We ran r2SCAN+rVV10 on C4H5N3BrCl (P-1, triclinic) and found that its computed band gap is 2.54 eV.